Calculated properties

According to rev-vdW-DF2, an ordered monolayer of the thiol C11H24OS (R-SH → RS* + ½ H2, R = 11-hydroxyundecyl) on bare Co(0001) (4.76 molecules per nm², 1 per cell) (remark: not checked against measurements; uncertain by about 0.2 μB) has a change in the ferromagnetic slab's spin moment on coating of -0.6 μB per molecule.